* Ir (space group Fm3̄m), isolated 1.78 nm thick (111) slab, slab of 8 atomic layers, ordered N adlayer (7.8 atoms/nm²) on the top surface, 300 K, transport along [12̄1]: r²SCAN (remark: not checked against measurements; the adsorbed layer is unstable against desorbing as molecules) ballistic conductance normalised to width 33.7 G₀/nm, ballistic conductance per unit area 1.47 ×10¹⁵ S/m², ballistic conductance per unit area relative to bulk 0.738, electrical conductivity normalized to the bulk value for the same constant relaxation time 0.550, ballistic conductance ratio G/G_clean (same crystallographic direction) 0.873
* Co (space group Fm3̄m), isolated 0.2 nm thick (111) slab, 1-atomic-layer slab, [101̄] transport direction, 300 K: r2SCAN on rescaled PBEsol geometries (remark: not checked against measurements) ballistic conductance per width G/W at -0.2 eV relative to the Fermi level 6.47 G₀/nm, ballistic conductance per width G/W at -0.1 eV relative to the Fermi level 6.45 G₀/nm, ballistic conductance per width G/W at +0.1 eV relative to the Fermi level 5.75 G₀/nm, ballistic conductance per width G/W at +0.2 eV relative to the Fermi level 5.63 G₀/nm
* CuAl₂ (space group I4/mcm), isolated 0.57 nm thick (110) slab, [11̄1̄] transport at 300 K, 5-atomic-layer slab with two Al-terminated surfaces, each cleaved 1.35 Å above the underlying Al layer, top side carrying an ordered N adlayer of 4.9 × 10¹⁴ atoms/cm²: r²SCAN (remark: not checked against measurements) ballistic conductance normalised to width 5.67 G₀/nm, ballistic conductance per unit area 0.778 ×10¹⁵ S/m², ballistic conductance per unit area relative to bulk 0.814, electrical conductivity normalized to the bulk value for the same constant relaxation time 0.477, ballistic conductance ratio G/G_clean (same crystallographic direction) 0.734
* Ru (space group P6₃/mmc), isolated 0.7 nm thick (101̄0) slab, 6-layer slab, Ru-terminated on both sides with an as-cut outer interlayer spacing of 0.78 Å, ordered N adlayer on the top surface at 8.7 atoms/nm², transport along [12̄10] at 300 K: PBEsol on rescaled r2SCAN geometries (remark: not checked against measurements; functionals differ widely on its moments) ballistic conductance normalised to width 11.2 G₀/nm, ballistic conductance per unit area 1.24 ×10¹⁵ S/m², ballistic conductance per unit area relative to bulk 0.845, electrical conductivity normalized to the bulk value for the same constant relaxation time 0.570, relative contribution of the majority spin channel to the total ballistic conductance 50 %, ballistic conductance ratio G/G_clean (same crystallographic direction) 0.661
* RuAl (space group Pm-3m), free-standing 0.75 nm thick (100) film, 5 atomic layers, both faces Al-terminated, with 5.6 H atoms/nm² adsorbed in an ordered layer on the top face, 300 K, current along [011]: r²SCAN (remark: not checked against measurements) ballistic conductance normalised to width 5.26 G₀/nm, ballistic conductance per unit area 0.547 ×10¹⁵ S/m², ballistic conductance per unit area relative to bulk 0.402, electrical conductivity normalized to the bulk value for the same constant relaxation time 0.376, ballistic conductance ratio G/G_clean (same crystallographic direction) 1.15
* NbSi₂ (space group P6₂22), isolated 0.22 nm thick (0001) slab, 1-atomic-layer slab, [112̄0] transport direction, 300 K: r²SCAN (remark: not checked against measurements; magnetic here, unlike the bulk, perhaps spuriously; another spin state competes) ballistic conductance normalised to width 4.56 G₀/nm, ballistic conductance per unit area 1.61 ×10¹⁵ S/m², ballistic conductance per unit area relative to bulk 4.50, electrical conductivity normalized to the bulk value for the same constant relaxation time 7.60, relative contribution of the majority spin channel to the total ballistic conductance 38 %
* Rh (space group Fm3̄m), isolated 1.1 nm thick (111) slab, slab of 5 atomic layers, ordered F adlayer (8 atoms/nm²) on the top surface, 300 K, transport along [101̄]: PBEsol on rescaled r2SCAN geometries (remark: not checked against measurements) ballistic conductance normalised to width 21.4 G₀/nm, ballistic conductance per unit area 1.52 ×10¹⁵ S/m², ballistic conductance per unit area relative to bulk 0.652, electrical conductivity normalized to the bulk value for the same constant relaxation time 0.465
* MoSi₂ (space group I4/mmm), isolated 1.81 nm thick (110) slab, slab of 8 atomic layers, ordered O adlayer (5.6 atoms/nm²) on the top surface, 300 K, transport along [11̄1̄]: r²SCAN (remark: not checked against measurements) ballistic conductance per width G/W at -0.2 eV relative to the Fermi level 4.54 G₀/nm, ballistic conductance per width G/W at -0.1 eV relative to the Fermi level 4.18 G₀/nm, ballistic conductance per width G/W at +0.1 eV relative to the Fermi level 6.23 G₀/nm, ballistic conductance per width G/W at +0.2 eV relative to the Fermi level 6.54 G₀/nm
* Al₃Sc (space group Pm3̄m), isolated 1.18 nm thick (111) slab, slab of 5 atomic layers, ordered Cl adlayer (3.5 atoms/nm²) on the top surface, 300 K, transport along [12̄1]: r²SCAN (remark: not checked against measurements) ballistic conductance normalised to width 4.20 G₀/nm, ballistic conductance per unit area 0.276 ×10¹⁵ S/m², ballistic conductance per unit area relative to bulk 0.491, electrical conductivity normalized to the bulk value for the same constant relaxation time 0.182, ballistic conductance ratio G/G_clean (same crystallographic direction) 0.813
* NiAl (space group Pm3̄m), isolated 0.81 nm thick (110) slab, 4-monolayer film, J ∥ [001], 300 K: r²SCAN (remark: not checked against measurements) ballistic conductance normalised to width 10.7 G₀/nm, ballistic conductance per unit area 1.02 ×10¹⁵ S/m², ballistic conductance per unit area relative to bulk 1.04, electrical conductivity normalized to the bulk value for the same constant relaxation time 0.822
* RhAl (space group Pm3̄m), isolated 1.8 nm thick (111) slab, 21 atomic layers, Al-terminated on both sides, T = 300 K, transport along [101̄]: r²SCAN (remark: not checked against measurements) ballistic conductance normalised to width 10.4 G₀/nm, ballistic conductance per unit area 0.446 ×10¹⁵ S/m², ballistic conductance per unit area relative to bulk 1.08, electrical conductivity normalized to the bulk value for the same constant relaxation time 0.798
* MoP (space group P6̄m2), isolated 0.84 nm thick (101̄0) slab, 6 atomic layers thick, different top and bottom surfaces, ordered adsorption of N (9.7 atoms/nm²) on the P-terminated top only, conduction along [0001] at 300 K: PBEsol on rescaled r2SCAN geometries (remark: not checked against measurements) ballistic conductance normalised to width 6.79 G₀/nm, ballistic conductance per unit area 0.630 ×10¹⁵ S/m², ballistic conductance per unit area relative to bulk 0.831, electrical conductivity normalized to the bulk value for the same constant relaxation time 0.873, ballistic conductance ratio G/G_clean (same crystallographic direction) 0.783
* Au (space group Fm3̄m), isolated 0.24 nm thick (111) slab, 1-atomic-layer slab, [12̄1] transport direction, 300 K: PBEsol + non-self-consistent spin-orbit coupling on rescaled r2SCAN geometries (remark: not checked against measurements) ballistic conductance per width G/W at -0.2 eV relative to the Fermi level 2.73 G₀/nm, ballistic conductance per width G/W at -0.1 eV relative to the Fermi level 2.85 G₀/nm, ballistic conductance per width G/W at +0.1 eV relative to the Fermi level 2.92 G₀/nm, ballistic conductance per width G/W at +0.2 eV relative to the Fermi level 2.96 G₀/nm
* CoSi2 (space group Fm-3m), free-standing 0.61 nm thick (111) film, 6 atomic layers, both faces Si-terminated and cut 0.77 Å above the next Co layer, with 8.2 F atoms/nm² adsorbed in an ordered layer on the top face, 300 K, current along [1-21]: PBEsol on rescaled r2SCAN geometries (remark: not checked against measurements) ballistic conductance normalised to width 4.39 G₀/nm, ballistic conductance per unit area 0.555 ×10¹⁵ S/m², ballistic conductance per unit area relative to bulk 0.677, electrical conductivity normalized to the bulk value for the same constant relaxation time 0.630, ballistic conductance ratio G/G_clean (same crystallographic direction) 0.538
* ZrN (space group Fm3̄m), isolated 1.19 nm thick (111) slab, 9 atomic layers, Zr-terminated on both sides, T = 300 K, transport along [12̄1]: PBEsol on rescaled r2SCAN geometries (remark: not checked against measurements) ballistic conductance normalised to width 9.80 G₀/nm, ballistic conductance per unit area 0.642 ×10¹⁵ S/m², ballistic conductance per unit area relative to bulk 0.558, electrical conductivity normalized to the bulk value for the same constant relaxation time 0.207, relative contribution of the majority spin channel to the total ballistic conductance 46 %
* IrAl (space group Pm3̄m), isolated 0.45 nm thick (100) slab, 3 atomic layers, Al-terminated on both sides, T = 300 K, transport along [010]: RPBE on rescaled r2SCAN geometries (remark: not checked against measurements) ballistic conductance normalised to width 6.16 G₀/nm, ballistic conductance per unit area 1.05 ×10¹⁵ S/m², ballistic conductance per unit area relative to bulk 3.04, electrical conductivity normalized to the bulk value for the same constant relaxation time 1.97